Computed values

oxygen vacancy (V_O) close to the interface between amorphous SiO2 and amorphous InGaZnO4 (model 2) (2.1 Å into the amorphous InGaZnO4 from interface 2, total charge 0, reaction: the O vacancy + H2 → 2 H on its cations) was studied in DFT (r2SCAN) (remark: one path at one site in one model; the H2 is bound to the site; not checked against measurements), where its transition-state energy relative to the isolated neutral site and gas-phase H2 equals 1.13 eV and its relative energy of the final state (zero: separated neutral site and H2 gas molecule) equals 0.03 eV.
a single Ru adatom on W(110) with Zn in a quarter of its top layer was studied in r²SCAN+rVV10 (remark: not checked against measurements; the added element's arrangement is assumed), where its lowest hopping diffusion barrier equals 1.497 eV.